Computed values

crystal & space group & system & method & remark & result & expt. \\
\hline
1T-tantalum diselenide & No. 164 & under biaxial strain of -1% in the (0001) plane & PBEsol & - & mean density of states in a window of roughly ±0.2 eV centred on E$_{F}$ 0.490 states/eV per atom; average band velocity magnitude at E$_{F}$ 5.696 10⁵ m/s & - \\
perovskite BaZrS3 & Pnma & +3% biaxial strain in the (100) plane & r2SCAN & - & lowest zone-center optical phonon frequency (negative if imaginary) 41.72 cm⁻¹ & - \\
ZrTiN & No. 31 & - & PET-OMAD-S (machine-learned potential) & - & formation energy per atom -1.42 eV atom⁻¹ & - \\
ordered Mg$_{0.5}$Zn$_{0.5}$O & No. 8 & uniaxially strained by -1% along [100] & PBEsol & - & largest O–ligand distance in the first coordination shell 1.994 Å; mean transverse strain ε$_{trans}$ 0.326 % & - \\
ordered Hf$_{0.5}$Zr$_{0.5}$Se$_{2}$ & No. 115 & - & vdW-DF-C09 & - & conduction-band effective mass 0.44 m_0 & - \\
AsBi$_{3}$ & No. 8 & - & PET-OMat-S (machine-learned potential) & doubtful: it includes the strain energy of another functional's geometry & formation energy per atom 0.09 eV atom⁻¹ & - \\
InAlSb2 & P-4m2 & -2.25% biaxial strain in the (001) plane & GW (G0W0 from PBE) & - & calculated bandgap 1.03 eV & - \\
cobalt(II) bromide & - & two-dimensional crystal, isotropic in-plane strain of -1.5% & PBE & - & EA 5.21 eV & - \\
Zr2IrAuSn2 & R3m & - & PBEsol & - & a-axis length 4.509 Å; unit-cell edge length c 22.02 Å; ρ$_{calc}$ 10.39 g cm⁻³; average nearest-neighbour interatomic distance 2.704 Å & - \\
Ga3AlO6 & R3 & +2.4% uniaxial strain along [11-20] & SevenNet-l3i5 (machine-learned potential) & - & energy relative to the unstrained structure 4.726 meV atom⁻¹; uniaxial stress σ (positive in tension) 6.489 GPa & - \\
InGa2AlO6 & R3 & -1.5% biaxial strain in the (0001) plane & HSE06@PBE & - & calculated bandgap 4.51 eV & - \\
MnPt$_{3}$Ni$_{2}$ & No. 10 & - & PET-OMat-S (machine-learned potential) & without LO-TO splitting & top zone-centre optical mode 260 cm⁻¹ & - \\
BaMnO3 & R3m & - & optB88-vdW & - & max. atomic spin moment m$_{s}$ 2.461 μ_B & BaMnO3 (hexagonal, P63/mmc): ordered moment 3 μB (for Mn, 1.8 K) \\
CuFeI$_{4}$ & No. 8 & under biaxial strain of -4.5% in the (001) plane & LDA & - & magnetic moment 0.65 Bohr magnetons per atom & - \\
MgLa$_{12}$Fe$_{6}$ & No. 71 & - & PBE & - & a-axis length 10.22 Å; unit-cell edge length b 10.26 Å; unit-cell edge length c 10.26 Å & - \\
MgSiNi$_{3}$ & No. 221 & - & PBE & - & lowest zone-center optical phonon frequency (negative if imaginary) -150.0 cm⁻¹ & - \\
IGZO & No. 160 & (0001) plane strained biaxially by +2%, remaining dimensions unchanged & PBEsol & - & energy relative to the unstrained structure 10.13 meV atom⁻¹; average in-plane normal stress (+ tensile, − compressive) 6.982 GPa & - \\
Ti$_{4}$Mo$_{2}$CN & No. 164 & at a pressure of 8 GPa & PET-MAD-S 1.6 (machine-learned potential) & - & V/N 12.8 Å³ per atom & - \\
Ba$_{3}$HfZr$_{2}$O$_{9}$ & No. 65 & under biaxial strain of -1.5% in the (001) plane & PBEsol & - & a-axis length 5.821 Å; unit-cell edge length b 17.46 Å; unit-cell edge length c 4.212 Å; ρ$_{calc}$ 7.112 g cm⁻³; average nearest-neighbour interatomic distance 2.234 Å; smallest first-neighbour distance of oxygen 2.045 Å & - \\
rock-salt yttrium monoselenide & No. 225 & - & PBEsol & without LO-TO splitting & top zone-centre optical mode 213 cm⁻¹ & - \\
MgZn3O4 & P3m1 & -3% uniaxial strain along [0001] & PBE & - & V/N 12.3 Å³ per atom & - \\
ordered Sn$_{0.25}$Ge$_{0.25}$Si$_{0.5}$O$_{2}$ & No. 44 & under biaxial strain of +1% in the (010) plane & BLYP & - & conduction-band effective mass 0.31 m_0 & - \\
Ge$_{5}$Si$_{9}$ & No. 160 & (10$\bar{1}$0) plane strained biaxially by +1%, remaining dimensions unchanged & PET-MAD-S 1.6 (machine-learned potential) & - & energy relative to the unstrained structure 2.558 meV atom⁻¹; average in-plane normal stress (+ tensile, − compressive) 1.896 GPa & - \\
Li2CuAs & Fm-3m & - & PBE+D4 & without LO-TO splitting & top zone-centre optical mode 405 cm⁻¹ & - \\